Compound  System  Theory  Remark  Result
amorphous SiO₂ with 4.1 × 10¹⁴ F atoms/cm²  etch step (*O)SiF3 + ClF3(g) → *OClF2 + SiF4(g) (ClF3 breaking the last Si-O back bond; once the site has reacted with 1 HF), initial d(Si-F) = 1.56, 1.57, 1.57 Å and d(Si-O) = 1.61 Å at the reacting Si, 1.61 Å bond broken, cell area 1.45 nm²  r²SCAN+rVV10  one patch of a glass that a learned potential made; one site of one small amorphous model; the surface is metastable, as it has a lower form  Si-F distance at the transition state (a bond that the reaction forms) 1.68 Å; O-Cl distance at the transition state (a bond that the reaction forms) 2.03 Å; fluorine–chlorine separation in the transition state for the bond that breaks 2.30 Å; silicon–oxygen separation in the transition state for the bond that breaks 1.85 Å
Si(111), with one H on each top Si atom  etch step (*Si)SiF3 + HF(g) + H2O(g) → *SiH + H2O(g) + SiF4(g) (HF breaking the last Si-Si back bond, with H2O as the proton's relay), 1.15 nm² cell  r²SCAN+rVV10  -  Si-F distance at the transition state (a bond that the reaction forms) 1.63 Å; O-H distance at the transition state (a bond that the reaction forms) 0.99 Å; Si-H distance at the transition state (a bond that the reaction forms) 2.18 Å; fluorine–hydrogen separation in the transition state for the bond that breaks 1.84 Å; oxygen–hydrogen separation in the transition state for the bond that breaks 1.07 Å; scissile Si–Si bond length in the transition-state geometry 2.76 Å